Within r2SCAN+rVV10, rock-salt NaBr is found to have a phonon free energy at 50 K of 21 meV/atom, a phonon free energy at 100 K of 15 meV/atom, a phonon free energy at 200 K of -11 meV/atom, a phonon free energy at 298 K of -49 meV/atom, a phonon free energy at 600 K of -208 meV/atom and a phonon free energy at 1000 K of -479 meV/atom.
zinc iron aluminum oxide (ZnFeAlO$_4$) (space group Imma) was studied in r2SCAN+U, where its phonon free energy at 50 K equals 74 meV/atom, its phonon free energy at 100 K equals 73 meV/atom, its phonon free energy at 200 K equals 67 meV/atom, its phonon free energy at 298 K equals 55 meV/atom, its phonon free energy at 600 K equals -18 meV/atom and its phonon free energy at 1000 K equals -170 meV/atom.
Within r2SCAN meta-GGA, Ag$_2$SiF$_6$ (space group C2/m) is found to have a phonon free energy at 50 K of 56 meV/atom, a phonon free energy at 100 K of 51 meV/atom, a phonon free energy at 200 K of 34 meV/atom, a phonon free energy at 298 K of 9 meV/atom, a phonon free energy at 600 K of -106 meV/atom and a phonon free energy at 1000 K of -315 meV/atom.
Ca$_6$Sn$_2$NH (space group Fm$\bar{3}$m) was studied in r2SCAN meta-GGA, where its phonon free energy at 50 K equals 43 meV/atom, its phonon free energy at 100 K equals 40 meV/atom, its phonon free energy at 200 K equals 22 meV/atom, its phonon free energy at 298 K equals -5 meV/atom, its phonon free energy at 600 K equals -128 meV/atom and its phonon free energy at 1000 K equals -349 meV/atom.